Calculated properties

When the (1 0 0) face of monoclinic GaCrO3 (space group C2/m) (sites: 1) is calculated with RPA, on RPBE's structures, the OH adsorption energy (RPA) is 0.76 eV.

We ran RPA, on RPBE's structures on the (10-11) face of rhombohedral Rh3Te8 (space group R-3) and found that its OH adsorption energy (RPA) is 0.60 eV, its ΔE_O* (RPA) is 1.80 eV and its atomic oxygen adsorption energy minus OH adsorption energy within the random-phase approximation (RPA) is 1.20 eV.